DFT (r2SCAN) gives tetragonal BaAlIn$_3$ (No. 107) an energy of formation of -0.45 eV/atom.